We ran r²SCAN on hexagonal CuAgY₂O₄ [P6̄m2, hexagonal] and found that its formation enthalpy is -2.54 eV per atom. We ran r²SCAN+rVV10 on MgTi3Se6 [P-31m] and found that its formation enthalpy is -1.36 eV per atom. We ran r²SCAN+rVV10 on CdZn2TeSe2 [Cc] and found that its formation enthalpy is -0.69 eV per atom. When triclinic Cr₂AlLa₂N₅ [P1̄, triclinic] is calculated with r²SCAN, the formation enthalpy is -1.16 eV per atom. When Ta2Au2Ge [P1] is calculated with r²SCAN, the formation enthalpy is -0.17 eV per atom. When Cu2CoSbO5 [P21/c] is calculated with r²SCAN+U+rVV10, the formation enthalpy is -1.16 eV per atom. We ran r²SCAN on triclinic NaTiHF₆ [P1̄, triclinic] and found that its formation enthalpy is -3.08 eV per atom. When VOSe [P21/m] is calculated with r²SCAN+rVV10, the formation enthalpy is -1.55 eV per atom. When orthorhombic Fe₄CrLu₂Ca₃C₁₀ [Amm2, orthorhombic] is calculated with r²SCAN, the formation enthalpy is -0.14 eV per atom. When rhombohedral ScSiS₃ [R3̄, rhombohedral] is calculated with r²SCAN+rVV10, the formation enthalpy is -1.41 eV per atom. We ran r²SCAN+rVV10 on triclinic HC(NH₂)₂FeS₂ [P1̄, triclinic] and found that its formation enthalpy is -0.34 eV per atom. We ran r²SCAN+rVV10 on triclinic RuGa₂O₇ [P1̄, triclinic] and found that its formation enthalpy is -1.39 eV per atom. When monoclinic MnCoZn₂O₄ [Pm, monoclinic] is calculated with r²SCAN+U, the formation enthalpy is -1.64 eV per atom. We ran r²SCAN on monoclinic Pt₃NiCoMo₂ [Cm, monoclinic] and found that its formation enthalpy is -0.17 eV per atom. When monoclinic ScYTe₃ [C2/c, monoclinic] is calculated with r²SCAN+rVV10, the formation enthalpy is -1.55 eV per atom. When Al2CO [Pna21] is calculated with r²SCAN, the formation enthalpy is -1.43 eV per atom. We ran r²SCAN on tetragonal AgNaSe [P4/nmm, tetragonal] and found that its formation enthalpy is -0.75 eV per atom. When monoclinic Cu₅LaSi [P2₁/m, monoclinic] is calculated with r²SCAN, the formation enthalpy is -0.27 eV per atom. We ran r²SCAN+U on orthorhombic InMnYO₅ [Pbam, orthorhombic] and found that its formation enthalpy is -2.58 eV per atom. When Ba2Ge2Bi [P63/mmc] is calculated with r²SCAN, the formation enthalpy is -0.65 eV per atom. When NiFe2SiO6 [P-3] is calculated with r²SCAN+U, the formation enthalpy is -2.00 eV per atom. When rhombohedral MoCrGaTe₄ [R3m, rhombohedral] is calculated with r²SCAN+rVV10, the formation enthalpy is -0.32 eV per atom. When LaRhWO6 [P21/m] (no spin) is calculated with r²SCAN, the formation enthalpy is -2.38 eV per atom. When trigonal Bi₂Ge₂S₅ [P3̄m1, trigonal] is calculated with r²SCAN+rVV10, the formation enthalpy is -0.30 eV per atom.